PBE run on TaNbV₂O₁₀ (Pm, No. 6), -0.5% (100) biaxial strain finished: distance from vanadium to the furthest atom in its first coordination sphere = 1.991 Å, out-of-plane strain normal to (100) = 0.122 %
r2SCAN run on Ta₃VO₁₀ (Pm, No. 6), +1.6% (001) biaxial strain finished: distance from vanadium to the furthest atom in its first coordination sphere = 1.749 Å, out-of-plane strain normal to (001) = -1.364 %
PBEsol run on RuVO₄ (Cmmm, No. 65), +1.5% (001) biaxial strain finished: distance from vanadium to the furthest atom in its first coordination sphere = 1.911 Å, out-of-plane strain normal to (001) = -1.339 %
PBE run on Ag4AlVO6 (F222) finished: distance from vanadium to the furthest atom in its first coordination sphere = 2.018 Å
LDA run on HfTi2VO8 (Cmmm) finished: distance from vanadium to the furthest atom in its first coordination sphere = 1.953 Å
PBEsol run on VTi₃Si₄ (Pmmm, No. 47), +0.5% (001) biaxial strain finished: distance from vanadium to the furthest atom in its first coordination sphere = 2.795 Å, out-of-plane strain normal to (001) = -0.458 %
LDA run on HfTiV₂O₈ (Imm2, No. 44) finished: distance from vanadium to the furthest atom in its first coordination sphere = 1.967 Å
r2SCAN run on Hf₂TiVO₈ (Cm, No. 8), +2% (100) biaxial strain finished: distance from vanadium to the furthest atom in its first coordination sphere = 2.192 Å, out-of-plane strain normal to (100) = -1.763 %
PBEsol run on VWN₂ (Pmm2, No. 25), +1.6% (001) biaxial strain finished: distance from vanadium to the furthest atom in its first coordination sphere = 2.131 Å, out-of-plane strain normal to (001) = -0.840 %
PBE+D3(BJ) run on VW₂NbS₈ (Pmm2, No. 25), uniaxial [100] strain of -1% finished: distance from vanadium to the furthest atom in its first coordination sphere = 2.365 Å, mean transverse normal strain = 0.173 %
PBE+D3(BJ) run on VSn₃S₆Se₂ (P2/m, No. 10), +1.6% (001) biaxial strain finished: distance from vanadium to the furthest atom in its first coordination sphere = 2.502 Å, out-of-plane strain normal to (001) = -2.419 %
rev-vdW-DF2 run on MoVSn₂Se₈ (Pm, No. 6), -0.8% (001) biaxial strain finished: distance from vanadium to the furthest atom in its first coordination sphere = 2.606 Å, out-of-plane strain normal to (001) = 0.990 %
PBE+D3(BJ) run on vanadium oxytrifluoride (P2₁/c, No. 14), -0.75% (010) biaxial strain finished: distance from vanadium to the furthest atom in its first coordination sphere = 1.878 Å, out-of-plane strain normal to (010) = 0.575 %
PBEsol run on GaVS4 (Cmcm), -1.6% biaxial strain in the (001) plane finished: distance from vanadium to the furthest atom in its first coordination sphere = 2.205 Å, out-of-plane strain normal to (001) = 0.817 %
PBEsol run on ScVSi₂ (Pmc2₁, No. 26), uniaxial [001] strain of +4.5% finished: distance from vanadium to the furthest atom in its first coordination sphere = 2.793 Å, mean transverse normal strain = -1.256 %
PBEsol run on V₂W₃ (C2/m, No. 12), uniaxial [001] strain of +1.2% finished: distance from vanadium to the furthest atom in its first coordination sphere = 3.094 Å, mean transverse normal strain = -0.427 %